- HfTiInN (P-3m1): MACE-MPA-0 (machine-learned potential) (remark: without LO-TO splitting) highest-frequency Γ mode without LO–TO splitting 470 cm-1